First-principles data

r2SCAN gives a substitutional tantalum impurity at the vanadium site (Ta_V) in Hf2VIn [P4/mmm, #123] (1 in 8) a unit-cell edge length a of 3.407 Å, a c of 6.835 Å, an average bond length at the dopant site (8 nearest neighbors) of 2.897 Å and a change in average atomic volume of 0.809 %.
HSE06 gives K2HfH6 [P-62m, #189] a theoretical minimum vertical band gap of 5.221 eV.
LDA predicts that the (100) surface of HCdOF [Pmn21, #31] (12.1 Å film) has an IP of 6.61 eV.
HSE06 gives Ge substituting for As (3-fold site) in Ba2SrIn2As4 [P-1] (1 in 16) a theoretical largest E_g near the Fermi energy of 0.509 eV and a theoretical HOMO-LUMO gap of 0.000 eV.
r2SCAN+rVV10 gives Pd substituting for Ag (site 4 of 4) in Ag4CdGe2S7 [Cc] (1 in 8) a theoretical largest E_g near the Fermi energy of 0.542 eV and a theoretical HOMO-LUMO gap of 0.542 eV.
r2SCAN gives CaLaY2C8 [Imma] a D_calc of 4.136 g/cm^3, a mean nearest-neighbour distance of 1.691 Å, a unit-cell edge length a of 5.356 Å, a lattice constant b of 5.359 Å, a c of 25.34 Å and a mean interatomic distance between lanthanum and its 10 nearest neighbouring atoms of 2.732 Å.
r2SCAN gives the (10-10) surface of Ti3Ru2Sn3 [P-62m, #189] (12.6 Å film) a near-Fermi-level density of states (DOS, window half-width ≈ 0.2 eV) of 0.619 states/eV per atom.
HSE06 gives In substituting for Ir in Y2Ir2O7 [Fd-3m] (1 in 8) a near-Fermi-level density of states (DOS, window half-width ≈ 0.4 eV) of 0.208 states/eV per atom.